Calculated properties

Si(100)-(2×1) surface made up of H–Si–Si–NH2 dimers with all NH2 groups on one side of the row, band of the symmetric N-H stretch of NH2 bonded to Si (one mode per cell) at the reacting site after the step N-H* + SiMe3(NMe2) → N-SiMe3* + HNMe2, 1.2 nm² per periodic cell | rev-vdW-DF2 (remark: not checked against measurements; the product may have lower forms) | absolute IR intensity A per cell (E-field perpendicular to the surface) 1.3 km/mol
low-cristobalite SiO2(101) (single-silanol coverage: 4.9 nm⁻²), band of the bend of OH bonded to Si (mixed with the Si-O stretch of OH bonded to Si; the higher in wavenumber of 2 such; one mode per cell) at the reacting site after the step O-H* + SiH2I2 → O-SiH2I* + HI, 1.6 nm² per periodic cell | DFT-PBEsol (remark: not checked against measurements; the product may have lower forms) | absolute IR intensity A per cell (E-field perpendicular to the surface) 100 km/mol
β-Si3N4(0001) with 6.0 NH2 and 6.0 NH per nm², band of the scissor of NH2 bonded to Si (one mode per cell) at the reacting site after the step N-H* + SiMe3Cl → N-SiMe2Cl* + CH4, 1.5 nm² cell | r²SCAN+rVV10 (remark: not checked against measurements; the product may have lower forms) | absolute IR intensity A per cell (E-field perpendicular to the surface) 19 km/mol
hydroxylated α-Al2O3(0001) surface with 15.3 bridging OH groups per nm², band of the bend of OH bonded to two Al (the 2nd highest in wavenumber of 3 such; 2 modes per cell) at the reacting site before the step O-H* + SiMe2(NMe2)2 → O-SiMe2(NMe2)* + HNMe2, 1.4 nm² per periodic cell | r²SCAN+rVV10 (remark: not checked against measurements; less sure, as it couples to atoms that were held) | absolute IR intensity A per cell (E-field perpendicular to the surface) 4.6 km/mol